Compound & Case & Theory & Remark & Mean length of the stretching bonds [Å] & Cartesian force constant between the bond's two atoms (along the bond) [eV/Å²] & Share of the named motion in the band [%] \\
\hline
(0001) surface of α-quartz SiO2 bearing 9.7 geminal silanols per nm² & band of the Si-O stretch of O bonded to Hf and Si (mixed with the Hf-O stretch of O bonded to Hf and Si; one mode per cell) at the reacting site after the step O-H* + HfCl4 → O-HfCl3* + HCl, 1.4 nm² cell & r²SCAN+rVV10 & the product may have lower forms & 1.610 & 25.6 & 66 \\